formula	symmetry	functional	result
Hf2PtGa2	P4/mbm	DFT (r2SCAN)	imaginary part of the interband dielectric function at 0.5 eV 19; imaginary part of the interband dielectric function at 0.75 eV 20; imaginary part of the interband dielectric function at 1 eV 20; imaginary part of the interband dielectric function at 1.25 eV 21; imaginary part of the interband dielectric function at 1.5 eV 22; imaginary part of the interband dielectric function at 2 eV 19
AgPd4La2P3	P-4m2	DFT (r2SCAN)	density of states at the Fermi level 0.42 per eV per atom
Co5Fe3	Amm2	DFT (r2SCAN)	volume 11 Å^3/atom
Zn2Mg4Y	P42/mnm	DFT (r2SCAN)	Y 4d orbital occupancy per atom 2.6; centroid of the occupied Y 4d PDOS (E_F = 0) -1.48 eV; Zn 3d orbital occupancy per atom 10; centroid of the occupied Zn 3d PDOS (E_F = 0) -7.41 eV
Pb2ScAlSe5	Cmc21	r2SCAN+rVV10	occupied Se 4p band center relative to the valence band maximum -2.31 eV
RhSbF6	Fm-3m	r2SCAN shifted to the HSE06 gap	direct absorption edge (α = 10 μm⁻¹) 3.05 eV; direct absorption coefficient at 589 nm 0.00 per μm; ideal PCE at 0.5 μm absorber thickness (direct transitions only) 4.8 %
NiCrO4·H2O	C2/c	r2SCAN+U	Néel transition temperature 25 K; mean-field transition temperature T_MF 48 K; T_CW -67 K
Al10Au5Gd2Si2	I4/mmm	DFT (r2SCAN)	absolute value of the spin moment μ_S at the Gd site (SOC included) 7.09 μ_B
PtCoMn2	P4/mmm	DFT (r2SCAN)	saturation magnetization 1.98 T; spin polarization ratio at the Fermi level 77 %
Cr2ScS4	Imma	DFT (r2SCAN)	saturation magnetization 0.63 T; spin polarization ratio at the Fermi level 100 %
Pd6Sr2BP	R-3m	DFT (r2SCAN)	density of states at the Fermi level 0.47 per eV per atom
Ag4Rb3Br9	R-3m	r2SCAN+rVV10	Rb 4p orbital occupancy per atom 6.0; centroid of the occupied Rb 4p PDOS (E_F = 0) -10.48 eV; Ag 4d orbital occupancy per atom 9.8; centroid of the occupied Ag 4d PDOS (E_F = 0) -3.26 eV; Br 4p orbital occupancy per atom 5.6; centroid of the occupied Br 4p PDOS (E_F = 0) -2.43 eV
Rb3Tl3CuCl8	C2/m	r2SCAN+U+rVV10	absolute value of the spin moment μ_S at the Cu site (SOC included) 0.65 μ_B; net spin moment μ_S from a spin-orbit calculation 1.00 μB per formula unit
Bi3Y2La3	P63/mcm	r2SCAN+rVV10	volume 32 Å^3/atom
Sc5Se2	C2/c	DFT (r2SCAN)	plasma energy 1.56 eV; RMS Fermi velocity 1.43 ×10⁵ m/s; resistivity–mean free path product (ρλ) 31.3 ×10⁻¹⁶ Ω m²; ħω_p,min 1.35 eV; maximum plasma frequency 1.84 eV; ρ_0λ along the best axis 23.4 ×10⁻¹⁶ Ω m²
AlPtRh6	C2/m	DFT (r2SCAN)	aluminum electric field gradient (V_zz) -0.29 ×10²¹ V/m²; Al-site field-gradient asymmetry parameter 0.16; magnitude of e²qQ/h at the Al site 1.03 MHz; highest ν_NQR(Al) 0.307 MHz